Calculated properties

Compound	System	Functional	Remark	Result
a Si vacancy near the interface of pseudomorphic Si0.5Ge0.5 on Si(001)	7.7 Å into the Si0.5Ge0.5 from interface 1, at a site bonded to 2 Ge + 2 Si	HISS	one site in one model; the same calculation in HSE06 missed its lab check	transition level above valence band of Si0.5Ge0.5 (0/-1) 0.54 eV; transition level above valence band of Si0.5Ge0.5 (-1/-2) 0.96 eV
interstitial H near the interface of SiO2 on Si0.5Ge0.5(001) strained to Si	site in a-SiO2 at 1.8 Å from interface no. 1, coordinated by 1 Si in the +1 state and by 1 Si in the -1 state	HSE06 hybrid DFT	one site in one model; this method missed its lab check	transition level above valence band of Si0.5Ge0.5 (0/-1) 0.34 eV; transition level below conduction band of Si0.5Ge0.5 (0/-1) 0.39 eV; transition level above valence band of amorphous SiO2 (0/-1) 4.44 eV; transition level below conduction band of amorphous SiO2 (0/-1) 3.03 eV